Computed values

cubic Hf4Co7Ge6 (No. 229), +2.4% biaxial strain in the (110) plane, other dimensions held
functional: GGA-PBEsol
mean distance to the nearest neighbour: 2.497 Å
shortest distance from Co to its first shell of neighbours: 2.395 Å
longest distance from Co to its first shell of neighbours: 2.540 Å

cubic LuRu3C (No. 221), +2.4% biaxial strain in the (110) plane, other dimensions held
functional: r²SCAN
mean distance to the nearest neighbour: 2.248 Å
shortest distance from Lu to its first shell of neighbours: 2.903 Å
longest distance from Lu to its first shell of neighbours: 2.973 Å

trigonal Sn5Ge7 (No. 143), +3.6% shear strain between [0001] and [11-20]
functional: GGA-PBE
mean distance to the nearest neighbour: 2.595 Å
shortest distance from Sn to its first shell of neighbours: 2.626 Å
longest distance from Sn to its first shell of neighbours: 2.817 Å

WPCl, nanosheet, +1% biaxial strain in its plane
functional: GGA-PBEsol
mean distance to the nearest neighbour: 2.457 Å
height between the outermost atoms: 3.322 Å
shortest distance from Cl to its first shell of neighbours: 2.472 Å
longest distance from Cl to its first shell of neighbours: 2.472 Å